r2SCAN+rVV10 run on gaseous triisopropoxooxovanadium (VO(OiPr)3), O atom (bonded to V), in the isolated-molecule limit finished: bond length O-V = 1.59 Å